- monoclinic In7AlPSb7 (Pm, #6): vdW-DF-cx density of states within about 0.4 eV of the Fermi level 0.394 states/eV per atom
- rhombohedral Ta2GaC (R3m, #160): PBEsol density of states within about 0.4 eV of the Fermi level 0.314 states/eV per atom
- monoclinic Au5Cu4Ga2 (C2/m, #12): LDA density of states within about 0.4 eV of the Fermi level 0.277 states/eV per atom
- tetragonal MnN (I4/mmm, #139), Ga on the Mn site (Ga(Mn)), 1 in 16: r²SCAN density of states within about 0.4 eV of the Fermi level 0.283 states/eV per atom, spin polarisation near the Fermi level 3.01 %, net spin moment of the cell 3.516 μB, largest spin moment on one atom 3.582 μB
- cubic AgCu4In (F-43m, #216), neutral In-on-Cu antisite (In(Cu)), 24-atom cell: PBEsol density of states within about 0.4 eV of the Fermi level 0.342 states/eV per atom
- Ru3CuAl6 (C2), Mn substituting for Cu, 1 in 4: HISS density of states within about 0.4 eV of the Fermi level 0.211 states/eV per atom
- monoclinic Ru4Ag2CuNi5 (Cm, #8): r²SCAN density of states within about 0.4 eV of the Fermi level 0.907 states/eV per atom, spin polarisation near the Fermi level -14.67 %, largest spin moment on one atom 1.469 μB
- tetragonal FePtPd3Ni3 (P-4m2, #115): PBEsol density of states within about 0.4 eV of the Fermi level 1.226 states/eV per atom, spin polarisation near the Fermi level -45.86 %, largest spin moment on one atom 3.146 μB
- tetragonal SrMgAu5 (I-4m2, #119), Cd on the Mg site (Cd(Mg)), 1 in 4: HSE06 density of states within about 0.4 eV of the Fermi level 0.284 states/eV per atom
- orthorhombic PtPd4Cu3 (Pmma, #51), neutral Pd vacancy (V(Pd)) (site 2 of 2), 32-atom cell: HSE06 density of states within about 0.4 eV of the Fermi level 0.487 states/eV per atom
- rhombohedral Mg4RhAu2Ag (R-3m, #166), Cd on the Mg site (Cd(Mg)) (next to 3 Ag, 4 Au, 6 Mg and 1 Rh), 1 in 16: r²SCAN density of states within about 0.4 eV of the Fermi level 0.310 states/eV per atom
- tetragonal SrMg2PtIn (I4mm, #107): HISS density of states within about 0.4 eV of the Fermi level 0.441 states/eV per atom
- orthorhombic Sr3CaFe4O12 (Amm2, #38), neutral Sr vacancy (V(Sr)) (site 3 of 3), 40-atom cell: HSE06 density of states within about 0.4 eV of the Fermi level 0.100 states/eV per atom, spin polarisation near the Fermi level 53.71 %, largest spin moment on one atom 3.487 μB
- Mo3S3I (R-3): HSE06 density of states within about 0.4 eV of the Fermi level 0.457 states/eV per atom
- cubic MgGa3 (Pm-3m, #221), neutral Mg vacancy (V(Mg)), 32-atom cell: r²SCAN (remark: doubtful) density of states within about 0.4 eV of the Fermi level 0.393 states/eV per atom
- cubic Zr3Pt (Pm-3n, #223): r²SCAN-L density of states within about 0.4 eV of the Fermi level 1.106 states/eV per atom
- Pd2SbTe3 (P-3), neutral Pd-on-Sb antisite, 36-atom cell: HSE06 density of states within about 0.4 eV of the Fermi level 0.362 states/eV per atom
- orthorhombic Au3Ag2In (Pmmn, #59), neutral Ag vacancy (V(Ag)), 24-atom cell: PBEsol density of states within about 0.4 eV of the Fermi level 0.279 states/eV per atom
- tetragonal Sr2Mg5Si3 (P4mm, #99), neutral H interstitial defect (H(i)), 30-atom cell: TM density of states within about 0.4 eV of the Fermi level 0.282 states/eV per atom
- B2 CoAl (Pm-3m, #221), Ge on the Al site (Ge(Al)), 1 in 16: HISS density of states within about 0.4 eV of the Fermi level 0.313 states/eV per atom
- Hf3Zr4VN8 (R-3m), neutral N vacancy (next to 3 Hf and 3 Zr), 32-atom cell: r²SCAN density of states within about 0.4 eV of the Fermi level 0.260 states/eV per atom, spin polarisation near the Fermi level -14.98 %, net spin moment of the cell 3.761 μB, largest spin moment on one atom 1.940 μB
- tetragonal YNpSb2 (P4/mmm, #123), Zr on the Np site (Zr(Np)), 1 in 8: r²SCAN density of states within about 0.4 eV of the Fermi level 0.319 states/eV per atom, spin polarisation near the Fermi level 48.96 %, net spin moment of the cell 28.12 μB, largest spin moment on one atom 3.813 μB
- Mg2Hf2Pt3 (R3m), Pb substituting for Mg (13-fold site), 1 in 8: HSE06 density of states within about 0.4 eV of the Fermi level 0.276 states/eV per atom
- Ti3Bi (Pm-3n), Mg substituting for Bi, 1 in 8: r²SCAN-L density of states within about 0.4 eV of the Fermi level 1.529 states/eV per atom
- tetragonal Pt2CuAl (P4/mmm, #123), Rh on the Pt site (Rh(Pt)), 1 in 16: HSE06 density of states within about 0.4 eV of the Fermi level 0.182 states/eV per atom
- cubic Ta3Pd (Pm-3n, #223), neutral Pd-on-Ta antisite (Pd(Ta)), 32-atom cell: HSE06 density of states within about 0.4 eV of the Fermi level 0.657 states/eV per atom
- tetragonal SrPt2ZnIn (I-4m2, #119), neutral Pt vacancy (V(Pt)), 25-atom cell: r²SCAN density of states within about 0.4 eV of the Fermi level 0.425 states/eV per atom
- hexagonal Mg3Pd (P63cm, #185), neutral Pd vacancy (V(Pd)), 24-atom cell: LDA density of states within about 0.4 eV of the Fermi level 0.418 states/eV per atom
- orthorhombic Ti2In (Cmcm, #63), Ga on the In site (Ga(In)), 1 in 12: optPBE-vdW density of states within about 0.4 eV of the Fermi level 1.153 states/eV per atom
- orthorhombic Co6Ga5Ge (Cmmm, #65): r²SCAN+rVV10 density of states within about 0.4 eV of the Fermi level 0.451 states/eV per atom, spin polarisation near the Fermi level 21.58 %, largest spin moment on one atom 0.638 μB
- TiO (P-62m), Ce substituting for Ti (6-fold site), 11.1% Ce: optB88-vdW (remark: doubtful: the average over energy may be far from the value at the Fermi level itself, and can even change the other way) density of states within about 0.4 eV of the Fermi level 0.305 states/eV per atom
- hexagonal PdAg3 (P63/mmc, #194), neutral Pd-on-Ag antisite (Pd(Ag)), 24-atom cell: r²SCAN+SOC (remark: doubtful) density of states within about 0.4 eV of the Fermi level 0.299 states/eV per atom